| compound | space group | system | theory | remark | result |
|---|---|---|---|---|---|
| cubic C | Fd-3m | Ge_C at the (111) CTB, charge 0 | HSE06 on r2SCAN geometries | not checked against measurements | E_seg at the site nearest the fault plane, negative for binding -0.303 eV |
| m-HfO2 | - | P_Hf center | DD-RSH-CAM | this method missed its lab check | maximum stable charge state 1 e; lower limit of the stable charge states -1 e |
| amorphous In-Ga-Zn oxide (In:Ga:Zn = 3:1:2) | - | In atom (neighbours O at 2.08, 2.09, 2.09, 2.19 and 2.26 Å; nearest metal In at 3.14 Å; 4.9 Å from the defect) at an O vacancy (charge +1; the missing O was bonded to 2 In and 1 Ga; nearest metals Ga at 1.7 Å, In at 2.1 Å, In at 2.4 Å, Ga at 3.4 Å and Zn at 3.5 Å) | r²SCAN | not checked against measurements; a learned potential made the glass; this method's Ga and In couplings were 30 to 70% too small in two measured radicals; the isotropic part lacks core polarization; this form is never the stable one in HSE06 | isotropic hyperfine interaction with the indium-115 nucleus 136 MHz; principal ¹¹⁵In hyperfine coupling constant of least magnitude 131 MHz; principal value of A(¹¹⁵In) with the second-largest magnitude 132 MHz; largest-magnitude principal value of the ¹¹⁵In hyperfine tensor 145 MHz |
| dissociative ionization of gaseous SF4Br into SF3Br + F⁺ + 2 e⁻ by electron impact | - | - | CCSD(T)//ωB97X-D3(BJ) | not checked against measurements; a species has a lower, rearranged form; the neutral has a lower form | thermodynamic energy threshold E_thr at 0 K 18.74 eV |
| Si0.5Ge0.5(100)-(2×1), with one H on each dimer atom | - | etch step (*Si)GeF3 + HF(g) + H2O(g) → *SiH + GeF4(g) + H2O(g) (HF breaking the last Ge-Si back bond, with H2O as the proton's relay; once the site has reacted with 2 HF), at a site where one Ge atom starts bonded to F at 1.72, F at 1.74, F at 1.74, Si at 2.39 Å, 1.22 nm² cell | RPBE//r2SCAN+rVV10 | r2SCAN+rVV10 missed its lab check on barriers; one random arrangement of the alloy | intrinsic barrier from the adsorbed state 2.43 eV; transition-state energy relative to the separated reactants 2.16 eV; reverse activation energy from the adsorbed products 1.00 eV |
| asymmetric 51.7° grain boundary (6 -8 5)/(2 0 -1) (Σ25) in CsCl-type NiAl | - | - | GGA-PBEsol | not checked against measurements; may depend on the cell's size | excess energy of the grain boundary per unit area 1.13 J/m² |
| one Re atom on free-standing graphene with a 21.8° tilt boundary of pentagons and heptagons | - | - | rev-vdW-DF2 on r2SCAN+rVV10 geometries | the same calculation in r2SCAN+rVV10 missed its lab check | energy relative to an adatom on the pristine sheet at its deepest site -0.33 eV; transition-state energy for passing through the sheet, relative to an adatom on the pristine sheet 1.81 eV |
| 1,3-cyclohexadiene molecule adsorbed on the (110) surface of tungsten | - | chd: 1,3-cyclohexadiene | RPBE//rev-vdW-DF2 | the same calculation in rev-vdW-DF2 missed its lab check | E_ads (negative if bound) -1.13 eV; formation energy with CH4(g) and H2(g) as reference states 6.13 eV |
| H-covered 4H-SiC(11-20) | - | reaction H* → H(g) (desorption of a radical) at a surface Si atom, 1.07 nm² cell | r2SCAN+rVV10 | not checked against measurements | energy cost of desorption 3.91 eV |
| reaction CH3NC* → CH2NC* + H* on Ru/Si-terminated CsCl-type RuSi(110) | - | - | rev-vdW-DF2 | not checked against measurements | reaction energy with each species adsorbed separately 0.76 eV |
| bare Ir(111) surface | - | adsorbed product of the step MoF6 → MoF5* + F*, coverage 0.98 per nm² | r2SCAN on r2SCAN+rVV10 geometries | the product may have lower forms | work function (WF) of the surface with the adsorbed species 6.38 eV |
| tetragonal TiAl3 | I4/mmm | Ga solute, rich limits set by the pure elements or spontaneous vacancies, ignoring other compounds | optB86b-vdW on r2SCAN geometries | the same calculation in r2SCAN missed its lab check; this route is in doubt | Ti-rich equilibrium activation enthalpy of diffusion via V_Al, with its most stable site as the zero of energy 2.67 eV; activation energy for Al-vacancy-mediated diffusion at equilibrium under Al-rich conditions, referenced to the most stable site 3.20 eV |
| amorphous In-Ga mixed oxide with a molar In-to-Ga ratio of 3:1 | - | O atom (bonded to 2 In and 1 Ga; 3.20 Å from the defect) at an O vacancy (charge +2; the missing O was bonded to 3 In; nearest metals In at 2.3 Å, In at 2.4 Å, In at 2.5 Å, In at 2.8 Å and Ga at 3.7 Å) | LAK on r2SCAN geometries | such values missed their lab check; a learned potential made the glass | nuclear quadrupole coupling constant C_Q of ¹⁷O 4.72 MHz |
| a free-standing (001) film of 4 cation layers cut from polar orthorhombic (Pca21) ZrO2 | - | polar axis c, bare, faces named by its polarization as cut | r2SCAN+rVV10 | this method missed its lab check; the film left that phase as it relaxed, and what it became depends on the search | percentage change from bulk in the separation of cation layers 1 and 2 (labelled from the positively polarised face) 5.1 %; percentage change from bulk in the separation of cation layers 2 and 3 (labelled from the positively polarised face) 5.1 %; percentage change from bulk in the separation of cation layers 3 and 4 (labelled from the positively polarised face) 5.1 % |
| a single Co adatom on Si(111), with one H on each top Si atom | - | - | rev-vdW-DF2 | the same calculation in r2SCAN+rVV10 missed its lab check on metal adatoms; the adatom is metastable, as it's lower once it enters or rearranges the surface; it lies within the top layers, so is no ordinary adatom | atomic adsorption energy with respect to the isolated atom (negative means binding) -3.482 eV |
| 8-formula-unit perovskite SrTiO3 cell containing 1 Sc and 1 Nb in place of Ti atoms | - | lowest arrangement found, stress-free, space group P1 | r2SCAN+rVV10 | not checked against measurements; functionals give different space groups | average length of the bonds to scandium 2.062 Å; shortest nearest-neighbour bond length at Sc sites 2.051 Å; effective number of nearest neighbors around Sc 6; largest scandium shift from the ideal position 0.02 Å; largest oxygen shift from the ideal position 0.37 Å |
| CH2/Ru(10-11) | - | - | rev-vdW-DF2 | this method missed its lab check | formation energy with CH4(g) and H2(g) as reference states 0.20 eV |
| 4-formula-unit perovskite SrTiO3 cell containing 1 Ga and 1 Ta in place of Ti atoms | - | lowest arrangement found, stress-free, space group P4, pseudocubic axes a ≤ b ≤ c | r2SCAN+rVV10 | not checked against measurements | unit-cell dimension a 3.897 Å; b-axis lattice constant 3.897 Å; lattice parameter c 3.953 Å; V/f.u. 60.02 Å3; average bond angle at the anions bridging octahedra 172.2 ° |
| MnP-type PdSi(010) roughened by a half-monolayer strip of its own atoms between two straight steps | - | steps about 12.3 Å apart, 137 Å² surface cell | PBEsol + Boltzmann transport | the same calculation in r2SCAN missed its lab check on pure metals | drift-momentum loss fraction 1 − p on electron scattering (specular = 0) 0.765; excess resistivity × film thickness per surface, thick-film limit, mean over current directions 17.89 μΩ cm nm; (ρ − ρ_bulk)·t per surface of a thick film (current along [100], ∥ steps) 10.21 μΩ cm nm; per-surface coefficient of the 1/thickness term in thick-film resistivity along [001], across the steps 25.43 μΩ cm nm |
| trigonal SiO2 | P3_121 | α-quartz structure, in hydrostatic tension | HSE06 on r2SCAN geometries | not checked against measurements; the structure may change to another form before the highest stress | ideal isotropic tensile strength (estimated at the strain where the r2SCAN stress peaks) 31.9 GPa |
| dangling bond on a silicon atom with two Si and one O nearest neighbors, in the vicinity of the HfSiO4/Si(001) interface | - | 0.6 Å into the Si from interface 2, the lower (001) face of Si against HfSiO4, total charge 0, reaction: Si• + HF → Si-F + H | HISS | one path at one site in one model; the released atom ends up bonded, not free; an end point may not be fully relaxed; more than one step, with one saddle converged; not checked against measurements | reverse reaction barrier 2.08 eV |
| amorphous InGaZnO4 cooled from the melt at 270 K/ps | - | Ga atom (neighbours O at 1.81, 1.87, 1.89 and 1.90 Å; nearest metal Ga at 2.97 Å; 2.11 Å from the defect) at an O vacancy (charge +2; the missing O was bonded to 2 In and 1 Ga; nearest metals Ga at 2.1 Å, In at 2.4 Å, In at 2.8 Å, Ga at 3.5 Å and In at 3.8 Å) | r2SCAN ΔSCF | not checked against measurements; a learned potential made the glass; includes a lasting rearrangement of the glass; without the cell's charged background, about 0.2 eV higher per unit of positive charge | ΔBE(Ga 2p) relative to the Ga mean in the defect-free film 0.63 eV |
| pristine (010) facet of Pnma NiSi (smallest lattice constant b) | - | C atom (in C4F6, which has no bond to the surface; bonded to F and 2 C; one of 2 alike) of reacted octafluorocyclobutane (split into C4F6 (with no bond to the surface) and 2 × F (on Si)), coverage 0.89 per nm² | RPBE ΔSCF on r2SCAN+rVV10 geometries | its lab check passed, but had no case like this; the thin slab distorts; the surface is metastable, as it has a lower form; other products may be lower; a charge-transfer final state, so the main line may lie higher | C 1s XPS peak position on a Fermi-referenced binding-energy scale calibrated with one measured line 287.32 eV |
| 1/2 Nb2I10(s) → NbI5(g) | - | molecular crystal, space group P-1, 1 formula unit per primitive cell | PBE0-D4//rev-vdW-DF2 | the same calculation in rev-vdW-DF2 missed its lab check on differences between like compounds | ΔE_sub (static, no vibrations) 148.1 kJ mol⁻¹; ΔH_subl at T = 298 K 143.2 kJ mol⁻¹ |